Computed values

According to r2SCAN meta-GGA, a Zn atom (bonded to 4 O at 1.87 to 2.12 Å) in amorphous Ga-Zn oxide (Ga:Zn = 1:5) (defect-free, quenched sample 7) (remark: such values missed their lab check; a learned potential made the glass) has a quadrupole coupling C_Q of ⁶⁷Zn of 25.2 MHz and a field-gradient asymmetry η of 0.89.

According to LAK on r2SCAN geometries, a hydroxyl's H at interstitial H (charge -1; with two electrons trapped on metals) in amorphous InZnO_x (In/Zn = 1/5) (remark: such values missed their lab check, which had only other elements; a learned potential made the glass; most sites may ionize in a larger cell; some sites include a lasting rearrangement of the glass; most sites are probably less stable than at charge +1) has a size of the quadrupole coupling C_Q of ²H (mean over 24 sites) of 0.218 MHz, a size of the quadrupole coupling C_Q of ²H (lowest of 24 sites) of 0.140 MHz, a size of the quadrupole coupling C_Q of ²H (highest of 24 sites) of 0.301 MHz, a scatter (1σ) of the size of the quadrupole coupling C_Q of ²H (over 24 sites) of 0.048 MHz, a size of the quadrupole coupling C_Q of ²H (mean over the 8 sites where its O is bonded to 1 In and 2 Zn) of 0.207 MHz and a size of the quadrupole coupling C_Q of ²H (mean over the 3 sites where its O is bonded to 2 Zn) of 0.215 MHz.

At the G0W0@ωB97X-D3(BJ)//ωB97X-D3(BJ) level, gaseous GeH2(OMe2) (name: (dimethyl ether)dihydridogermanium) shows a binding energy of occupied level 1 (counted from the highest, with levels of like energy grouped) of 8.1 eV, a binding energy of occupied level 2 (counted from the highest, with levels of like energy grouped) of 10.5 eV, a binding energy of occupied level 3 (counted from the highest, with levels of like energy grouped) of 11.8 eV, a binding energy of occupied level 4 (counted from the highest, with levels of like energy grouped) of 13.4 eV, a binding energy of occupied level 5 (counted from the highest, with levels of like energy grouped) of 14.6 eV and a binding energy of occupied level 6 (counted from the highest, with levels of like energy grouped) of 15.2 eV.

At the r2SCAN+rVV10 level, the band of the O-H stretch of hydrogen-bonded OH bonded to Si and Zr (one mode per cell) at the reacting site after the step O-SiMe3* + ZrCl4 → O-ZrCl3* + SiMe3Cl (earlier: SiMe3(NMe2) binds at O-H and loses NMe2 as HNMe2) on low-cristobalite SiO<sub>2</sub>(101) (single-silanol coverage: 4.9 nm⁻²) (1.6 nm² per periodic cell) (remark: the product may have lower forms) shows a mean length of the stretching bonds of 0.976 Å, a Cartesian force constant between the bond's two atoms (along the bond) of 43.6 eV/Å² and a hydrogen-bond length from H to O of 2.18 Å.